Q: What does r²SCAN give for S diffusion within the Σ5 symmetric tilt grain boundary with (310) boundary plane and [001] tilt axis in fcc Cu (remark: this method missed its lab check)?
A: The segregation energy from its most stable site in bulk Cu (negative if bound) is -1.03 eV.